First-principles data

PBEsol predicts that In3AuP2Te2 (P-4m2) has a lowest optical phonon at the zone centre (negative if imaginary) of 16.82 cm⁻¹. HSE06 gives Zn2Rh3Ba (P6/mmm) a lowest optical phonon at the zone centre (negative if imaginary) of 38.26 cm⁻¹. PET-OMat-S (machine-learned potential) predicts that La2NiAl4Ge2 (I4/mmm) has a lowest optical phonon at the zone centre (negative if imaginary) of 68.04 cm⁻¹. PBEsol predicts that CdPt2Sc (P4/mmm) has a lowest optical phonon at the zone centre (negative if imaginary) of 99.60 cm⁻¹. rVV10 predicts that C5H5NO3S (P2_1/c) (under 6 GPa pressure) has a lowest optical phonon at the zone centre (negative if imaginary) of 38.76 cm⁻¹. PET-OMat-S (machine-learned potential) predicts that Cu2AuSn (P4/mmm) has a lowest optical phonon at the zone centre (negative if imaginary) of 38.88 cm⁻¹. HISS gives Pt3LaGe (P4mm) a lowest optical phonon at the zone centre (negative if imaginary) of 65.84 cm⁻¹. MACE-MPA-0 (machine-learned potential) gives Cu7Ag (Fm-3m) a lowest optical phonon at the zone centre (negative if imaginary) of 83.41 cm⁻¹. PET-OMat-S (machine-learned potential) gives Cd7Se6Te (C2/m) a lowest optical phonon at the zone centre (negative if imaginary) of -40.29 cm⁻¹. SevenNet-l3i5 (machine-learned potential) predicts that Al3Cu2Ru (P-3m1) has a lowest optical phonon at the zone centre (negative if imaginary) of 112.1 cm⁻¹. MACE-MPA-0 (machine-learned potential) gives CsScTe2O8 (P-3m1) a lowest optical phonon at the zone centre (negative if imaginary) of -68.99 cm⁻¹. MACE-MPA-0 (machine-learned potential) gives AlIn3As2Sb2 (P3m1) a lowest optical phonon at the zone centre (negative if imaginary) of 30.41 cm⁻¹. PBEsol gives IrAuCd2In2 (P4/mmm) a lowest optical phonon at the zone centre (negative if imaginary) of 16.66 cm⁻¹. EAM (force field) gives Cu4Ag3Pt (Pmm2) a lowest optical phonon at the zone centre (negative if imaginary) of 82.36 cm⁻¹. SevenNet-l3i5+D3(BJ) (machine-learned potential) gives PdCs2O2 (Immm) a lowest optical phonon at the zone centre (negative if imaginary) of 55.96 cm⁻¹. r2SCAN+D3(BJ) gives C7H10N2O2 (P-1) (at 4 GPa) a lowest optical phonon at the zone centre (negative if imaginary) of 94.80 cm⁻¹.